Simulation summary

compound, case, functional, remark, result
amorphous Si3N4 with 4.3 NH2 and 4.3 NH per nm², "reaction N-H* + Ru(chd)(CO)3 → N-Ru(CO)3(chd·H)* (Ru(chd)(CO)3 = tricarbonyl(1,3-cyclohexadiene)ruthenium), 1.16 nm² cell, gas at 10 Pa", transition-state theory on r2SCAN+rVV10, "this method missed its lab check on sticking probabilities; a lower path may exist; its edge-sharing tetrahedra may be unusually reactive; one patch of a glass that a learned potential made; the product can fall back, so it assumes a further step that takes 1 s; the slab has a lower form; with estimated vibrations", "log10 of the net rate per site in s⁻¹ at 150 °C, ignoring competing reactions -20.3; log10 of the net rate per site in s⁻¹ at 250 °C, ignoring competing reactions -19.0; log10 of the net rate per site in s⁻¹ at 350 °C, ignoring competing reactions -18.2; log10 of the net rate per site in s⁻¹ at 450 °C, ignoring competing reactions -17.5"
H interstitial in amorphous In-Ga-Zn-O (In:Ga:Zn = 10:1:1), "site-averaged, Fermi level at the conduction band minimum (n-type limit), ½H2 reference", DFT-HSE06, a learned potential made the glass; not checked against measurements, formation energy at charge +1 -1.26 eV; q = -1 formation energy (hydride-only data for q = -1) 1.39 eV